Simulation summary

Crystal, Case, Theory, Remark, Singlet energy relative to the triplet (without ZPE) [eV]
gaseous IrF2Cl2⁻, "triplet, anion of: dichlorodifluoroiridium", r²SCAN-D4//ωB97X-D3(BJ), "the singlet is spin-contaminated, so the true gap is probably about twice this", 0.34
gaseous RuBr2(CO), name: dibromo(carbonyl)ruthenium, ωB97M-V//ωB97X-D3(BJ), "the singlet is spin-contaminated, so the true gap may differ much", 0.26
gaseous CN⁺, "triplet, cation of: cyano radical", PBE0-D3(BJ)//ωB97X-D3(BJ), "the singlet is spin-contaminated, so the true gap is probably about twice this", 0.30
gaseous In(OH2)⁻, "triplet, in loosely held pieces, anion of: aquaindium", r²SCAN-D4//ωB97X-D3(BJ), "the singlet is spin-contaminated, so the true gap is probably about twice this", 0.09
gaseous Zr(SH)⁺, "triplet, cation of: (sulfanyl)zirconium", ωB97M-V//ωB97X-D3(BJ), "the singlet is spin-contaminated, so the true gap is probably about twice this", 0.20
gaseous Sn(SiH3)⁻, "triplet, anion of: (silyl)tin", B2GP-PLYP-D3(BJ)//ωB97X-D3(BJ), "the singlet is spin-contaminated, so the true gap is probably about twice this", 0.22
gaseous Sb(vinyl), name: vinylantimony, B2GP-PLYP-D3(BJ)//ωB97X-D3(BJ), "the singlet is spin-contaminated, so the true gap is probably about twice this", 0.29
gaseous WOI2, name: diiodooxotungsten, B2GP-PLYP-D3(BJ)//ωB97X-D3(BJ), "the singlet is spin-contaminated, so the true gap may differ much", 0.16
gaseous PdCl⁺, "triplet, cation of: palladium monochloride", ωB97M-V//ωB97X-D3(BJ), "the singlet is spin-contaminated, so the true gap is probably about twice this", 0.17
gaseous SiH⁻, "triplet, anion of: silylidyne radical", ωB97M-V//ωB97X-D3(BJ), "the singlet is spin-contaminated, so the true gap is probably about twice this", 0.27
gaseous TiMeCl, name: chloro(methyl)titanium, B2GP-PLYP-D3(BJ)//ωB97X-D3(BJ), "the singlet is spin-contaminated, so the true gap is probably about twice this", 0.42
gaseous WCl3(NH2), name: amidotrichlorotungsten, B2GP-PLYP-D3(BJ)//ωB97X-D3(BJ), "the singlet is spin-contaminated, so the true gap is probably about twice this", 0.24
gaseous WF2Cl3⁻, "triplet, anion of: trichlorodifluorotungsten", r²SCAN-D4//ωB97X-D3(BJ), "the singlet is spin-contaminated, so the true gap is probably about twice this", 0.29
gaseous V(NEtMe)2⁺, "triplet, cation of: bis(ethylmethylamido)vanadium", B2GP-PLYP-D3(BJ)//ωB97X-D3(BJ), "the singlet is spin-contaminated, so the true gap is probably about twice this", 0.45
gaseous Cu(OH)2⁺, "triplet, cation of: dihydroxocopper", PBE0-D3(BJ)//ωB97X-D3(BJ), "the singlet is spin-contaminated, so the true gap is probably about twice this", 0.10
gaseous WO(OMe)⁺, "triplet, cation of: methoxooxotungsten", r²SCAN-D4//ωB97X-D3(BJ), "the singlet is spin-contaminated, so the true gap may differ much; a ground state's spin is unsure", 0.10
gaseous Ru(CNMe), name: (methyl isocyanide)ruthenium, B2GP-PLYP-D3(BJ)//ωB97X-D3(BJ), "the singlet is spin-contaminated, so the true gap is probably about twice this", 0.33
gaseous Ir(NH3)⁻, "triplet, in loosely held pieces, anion of: ammineiridium", B2GP-PLYP-D3(BJ)//ωB97X-D3(BJ), "the singlet is spin-contaminated, so the true gap is probably about twice this", 0.47
gaseous CF2=CH⁺, "triplet, cation of: 2,2-difluorovinyl radical", B2GP-PLYP-D3(BJ)//ωB97X-D3(BJ), a ground state's spin is unsure, 0.22
gaseous TaEtCl⁺, "triplet, rearranged, cation of: chloro(ethyl)tantalum", B2GP-PLYP-D3(BJ)//ωB97X-D3(BJ), "the singlet is spin-contaminated, so the true gap is probably about twice this", 0.14
gaseous MoCl3(OEt), name: trichloro(ethoxo)molybdenum, ωB97M-V//ωB97X-D3(BJ), "the singlet is spin-contaminated, so the true gap is probably about twice this", 0.32
gaseous TaClBr3⁻, "triplet, anion of: tribromochlorotantalum", ωB97M-V//ωB97X-D3(BJ), "the singlet is spin-contaminated, so the true gap is probably about twice this", 0.27
gaseous Ru(NH2)2, name: diamidoruthenium, r²SCAN-D4//ωB97X-D3(BJ), "the singlet is spin-contaminated, so the true gap is probably about twice this; a ground state's spin is unsure", 0.28
gaseous ZrBr3⁻, "triplet, anion of: zirconium tribromide", ωB97M-V//ωB97X-D3(BJ), "the singlet is spin-contaminated, so the true gap may differ much; a ground state's spin is unsure", 0.02
gaseous AuI2⁺, "triplet, cation of: gold diiodide", ωB97M-V//ωB97X-D3(BJ), "the singlet is spin-contaminated, so the true gap is probably about twice this; a ground state's spin is unsure", 0.01
gaseous RuMe2, name: dimethylruthenium, r²SCAN-D4//ωB97X-D3(BJ), "the singlet is spin-contaminated, so the true gap is probably about twice this", 0.34
gaseous Ru(allyl)Br, name: (allyl)bromoruthenium, B2GP-PLYP-D3(BJ)//ωB97X-D3(BJ), "the singlet is spin-contaminated, so the true gap is probably about twice this", 0.37
gaseous OsMe⁻, "triplet, anion of: methylosmium", ωB97M-V//ωB97X-D3(BJ), "the singlet is spin-contaminated, so the true gap is probably about twice this; a ground state's spin is unsure", 0.44
gaseous HfEt⁻, "triplet, anion of: ethylhafnium", r²SCAN-D4//ωB97X-D3(BJ), "the singlet is spin-contaminated, so the true gap is probably about twice this; more diffuse functions might bind the anion more; the ion is at best metastable", 0.06
gaseous OsOF3⁺, "triplet, cation of: trifluorooxoosmium", PBE0-D3(BJ)//ωB97X-D3(BJ), -, 0.24
gaseous Mo(NtBu)(NMe2)⁺, "triplet, cation of: (tert-butylimido)(dimethylamido)molybdenum", r²SCAN-D4//ωB97X-D3(BJ), "the singlet is spin-contaminated, so the true gap may differ much; a ground state's spin is unsure", 0.28
gaseous IrCl(NH2)⁻, "triplet, anion of: amidochloroiridium", PBE0-D3(BJ)//ωB97X-D3(BJ), "the singlet is spin-contaminated, so the true gap may differ much", 0.17